DFT results

| crystal | symmetry | system | theory | DOS within ~0.4 eV of E_F [states/eV per atom] |
|---|---|---|---|---|
| La3ScZn4 | P4/mmm | Zr substituting for Sc, 1 in 4 | r2SCAN+SOC | 0.921 |
| tetragonal Nb8V | I4/mmm, tetragonal | neutral Nb vacancy (14-fold site), 27-atom cell | r2SCAN | 1.320 |
| monoclinic Hf6ZrN7 | C2/m, monoclinic | C atom occupying a N lattice site (site 3 of 4), 1 in 21 | PBEsol | 0.297 |
| tetragonal La4Pt | I4/m, tetragonal | - | r2SCAN | 1.249 |